Computed values

- IrIn2 (space group Fm-3m): LAK DOS near E$_F$ (about ±0.4 eV) 0.427 states/eV per atom
- Mg$_4$CuZn (space group I422, #97): mBEEF (remark: doubtful) DOS near E$_F$ (about ±0.2 eV) 0.304 states/eV per atom
- Ta$_2$MoCo$_8$Ni (space group P3m1, #156): HSE03 maximum atom-resolved spin moment 1.975 μB
- CaRuFeSi$_2$ (space group I-4m2, #119): PBEsol+DMFT long-time d-shell moment in the paramagnet (maximum over sites) 0.521 μB, largest instantaneous d-electron local moment 1.774 μB
- ordered In$_{0.6}$Ga$_{0.4}$P (space group Imm2, #44), neutral copper at an interstitial site ($\mathrm{Cu_{i}}$), simulation box of 30 atoms: PBEsol theoretical widest DOS gap near the Fermi level E$_F$ 0.727 eV, theoretical HOMO-LUMO gap 0.000 eV
- RuRh$_2$(11-20) surface (space group P-3m1, #164), 4.0 Å thin film: r²SCAN theoretical E$_g$ 0.0 eV
- Ga$_4$AlN$_2$P$_3$(11-20) surface (space group R3m, #160), 5.4 Å thin film: HSE12s theoretical smallest valence-to-conduction band gap at the same k-point 1.636 eV
- TaW$_2$B$_4$(010) surface (space group Immm, #71), 8.0 Å thin film: HSE06 DOS near E$_F$ (about ±0.2 eV) 0.308 states/eV per atom
- MnCuO$_2$ (space group I4$_1$22, #98): RPA@r2SCAN enthalpy of formation -1.2 eV atom⁻¹
- W$_5$MoN$_6$ (space group P3m1, #156), niobium atom occupying a tungsten lattice site ($\mathrm{Nb_{W}}$) (site 5 of 5), 1/20 substitution: PET-MAD-S 1.6 (machine-learned potential) substitutional energy -1.3 eV
- LaZr$_8$ (space group I4/mmm, #139): PET-OMAD-S (machine-learned potential) (remark: without LO-TO splitting) maximum zone-center phonon frequency (no LO-TO splitting) 163 1/cm
- Sc$_4$AsTe$_4$ (space group I4/m, #87): r²SCAN average volume per atom 27 Å3/atom
- D022 TaPd3 (space group I4/mmm), Si substituting for Pd (site 1 of 2), 1 in 27: HSE06 DOS near E$_F$ (about ±0.4 eV) 0.277 states/eV per atom
- ZrTaPtGe$_2$ (space group Cm, #8): vdW-DF3-opt2 average volume per atom 17 Å3/atom
- WPt8 (space group I4/mmm), (001) surface, 7.8 Å film: r²SCAN DOS near E$_F$ (about ±0.2 eV) 1.106 states/eV per atom
- AlAsO$_4$(100) surface (space group Cmmm, #65), 12.0 Å thin film: r2SCAN+rVV10 workfunction 8.0 eV
- In$_5$AlAs$_6$(10-10) surface (space group P31m, #157), 12.7 Å thin film: LDA (remark: doubtful: it includes the strain energy of another functional's geometry) γ$_{surf}$ 0.6 J m-2
- BSeS (space group P-1, #2), antimony atom occupying a selenium lattice site ($\mathrm{Sb_{Se}}$), 1/12 substitution: TASK total spin magnetic moment of the cell 0.999 μB, maximum atom-resolved spin moment 0.330 μB
- Zr$_3$O (space group P6$_3$22, #182), hydrogen atom occupying an oxygen lattice site ($\mathrm{H_{O}}$), 1/6 substitution: vdW-DF2 DOS near E$_F$ (about ±0.4 eV) 0.794 states/eV per atom
- Ti$_3$Ru (space group P4/mmm, #123), hafnium atom occupying a titanium lattice site ($\mathrm{Hf_{Ti}}$) (14-fold site), 1/24 substitution: PBEsol substitutional energy 0.1 eV
- HfSe3, neutral Hf vacancy in a sheet, 32-atom cell: HSE06 (remark: doubtful) theoretical widest DOS gap near the Fermi level E$_F$ 0.416 eV
- YCuSi (space group P-6m2, #187): vdW-DF-cx DOS near E$_F$ (about ±0.4 eV) 0.616 states/eV per atom
- ordered In$_{0.375}$Al$_{0.625}$P (space group R3m, #160), silicon atom occupying a phosphorus lattice site ($\mathrm{Si_{P}}$) (site 1 of 8), 1/24 substitution: r²SCAN unit-cell parameter a 3.977 Å, lattice constant c 78.71 Å, mean distance between the dopant and its 4 nearest neighbours 2.498 Å, volumetric strain based on volume per atom 0.308 %
- InGa$_2$As$_2$Sb(100) surface (space group I-4m2, #119), 4.2 Å thin film: HSE12 (remark: doubtful: it includes the strain energy of another functional's geometry) γ$_{surf}$ 0.5 J m-2